DFT results

C6H6/Ir(111) by optB88-vdW//rev-vdW-DF2 (remark: the same calculation in rev-vdW-DF2 missed its lab check) -> energy of adsorption (negative = exothermic) -2.04 eV, formation energy referenced to gas-phase CH4 and H2 4.23 eV
CoCp2 adsorbed on bare amorphous InGaZnO4, molecular adsorbate, areal density 0.86 nm⁻² by rev-vdW-DF2//r2SCAN+rVV10 (remark: not checked against measurements; the gap nearly closes, so it's sensitive to the cell and method; one small patch, and a learned potential made the glass) -> adsorption energy, defined as E(adsorbate/surface) − E(surface) − E(free adsorbate) -1.46 eV
N2H4 adsorbed on Si(100)-(2×1), with one OH and one H on each dimer, and every OH on the same side of the row, coverage 0.85 per nm², intact by rev-vdW-DF2//r2SCAN+rVV10 (remark: not checked against measurements) -> adsorption energy, defined as E(adsorbate/surface) − E(surface) − E(free adsorbate) -0.82 eV
HCOOH adsorbed on Ru(10-15) precovered with 0.6 cymene per nm², 1.69 nm² cell, cymene: p-cymene by rev-vdW-DF2 (remark: this method missed its lab check on clean surfaces; an adsorbed state may be short-lived; the search may have missed a lower arrangement of the layer) -> energy of adsorption (negative = exothermic) -1.37 eV
GaMe3 adsorbed on hydroxylated α-Al2O3(0001), with 15.3 bridging OH per nm², molecular adsorbate, areal density 0.73 nm⁻² by r2SCAN+rVV10 (remark: not checked against measurements) -> adsorption energy, defined as E(adsorbate/surface) − E(surface) − E(free adsorbate) -1.20 eV
Zr(NMe2)4 adsorbed on hydroxylated monoclinic HfO2(-111), with 2.3 terminal OH, 2.3 bridging OH and 2.3 H2O per nm², molecular adsorbate, areal density 0.76 nm⁻² by RPBE-D3//r2SCAN+rVV10 (remark: not checked against measurements; at best metastable, as a reacted form is lower in r2SCAN+rVV10) -> adsorption energy, defined as E(adsorbate/surface) − E(surface) − E(free adsorbate) -1.16 eV
RuO4 on hydroxylated wz-ZnO(10-10) (3.0 terminal OH, 3.0 bridging OH, 3.0 H2O per nm²), molecular adsorbate, areal density 0.75 nm⁻² by HSE06-D3//r2SCAN+rVV10 (remark: not checked against measurements) -> adsorption energy, defined as E(adsorbate/surface) − E(surface) − E(free adsorbate) -0.55 eV
Si(nPr)(OMe)3 adsorbed on hydroxylated anatase TiO2(001), with 4.7 terminal OH per nm², molecular adsorbate, areal density 0.78 nm⁻² by ωB97M-V//r2SCAN+rVV10 (remark: not checked against measurements; the real surface's reconstruction is left out) -> adsorption energy, defined as E(adsorbate/surface) − E(surface) − E(free adsorbate) -1.84 eV
SiH3CH3 on tetragonal WSi2(112) with Si termination by r2SCAN+rVV10//rev-vdW-DF2 (remark: the same calculation in rev-vdW-DF2 missed its lab check) -> energy of adsorption (negative = exothermic) -0.32 eV, formation energy taking CH4(g), SiH4(g) and H2(g) as reference states -0.06 eV
HfCl4 on unpassivated, bare Cu(111), molecular adsorbate, areal density 1.14 nm⁻² by rev-vdW-DF2 (remark: the same calculation in r2SCAN+rVV10 missed its lab check) -> adsorption energy, defined as E(adsorbate/surface) − E(surface) − E(free adsorbate) -0.79 eV
MoOCl2 adsorbed on Si-terminated tetragonal MoSi2(112) precovered with 12.1 O per nm², 1.24 nm² cell by optB88-vdW//rev-vdW-DF2 (remark: the same calculation in rev-vdW-DF2 missed its lab check on clean surfaces; the surface itself rearranges; the layer rearranges into a higher form than its reference, and a lower one may exist; an adsorbed state may be short-lived; the layer has a lower arrangement that the search missed; may include a further rebuilding of the surface) -> energy of adsorption (negative = exothermic) -1.05 eV, adsorption energy difference from the bare surface (positive if weaker) 2.93 eV
atomic O adsorbed on bare monoclinic ZrO2(-111), coverage 0.75 per nm² by r2SCAN+rVV10 (remark: not checked against measurements) -> adsorption energy, defined as E(adsorbate/surface) − E(surface) − E(free adsorbate) -2.77 eV, adsorption energy using one-half the total energy of free O2 as the zero 0.07 eV